DFT results

titanium disilicide [#70], interstitial I (Iᵢ) diffusion, at rest I takes a site of Si and pushes that atom out, at the highest saddle for diffusion in three dimensions, I next to 4 Si and 5 Ti, host Si displaced off the lattice sites | r²SCAN | shortest iodine-silicon distance 2.58 Å | shortest iodine-titanium distance 2.59 Å | d(I–V_Si) with the vacancy at the nearest ideal Si site 1.43 Å